r2SCAN gives La2RhSn8 (space group P4/mmm) a shortest Rh–Sn distance of 2.81 Å, a closest Sn–Sn contact distance of 2.97 Å and a shortest La–Sn distance of 3.35 Å.
r2SCAN gives RuRhPt2 (space group P4mm) a shortest Ru–Rh distance of 2.62 Å and a closest Pt–Pt contact distance of 2.72 Å.
r2SCAN predicts that In3PdCa6 (space group P21/m, monoclinic) has a shortest Ca–Pd distance of 2.93 Å, a shortest Ca–In distance of 3.14 Å and a closest In–In contact distance of 3.19 Å.
r2SCAN gives In5Co (space group I4/mcm, tetragonal) a shortest Co–In distance of 2.65 Å.
r2SCAN predicts that Ni2CaGe (space group P63/mmc, hexagonal) has a shortest Ni–Ge distance of 2.37 Å and a shortest Ca–Ni distance of 2.81 Å.
r2SCAN gives Sn2Hf (space group Fddd, orthorhombic) a shortest Hf–Sn distance of 2.95 Å.
r2SCAN predicts that AlNb5As2 (space group I4/mcm, tetragonal) has a closest Al–Al contact distance of 2.59 Å, a closest Nb–Nb contact distance of 2.59 Å and a shortest Nb–As distance of 2.68 Å.
r2SCAN gives InZn3Ag4Ba2 (space group P-4m2, tetragonal) a shortest Ag–Zn distance of 2.66 Å, a shortest Ag–In distance of 2.79 Å and a shortest Ba–Ag distance of 3.50 Å.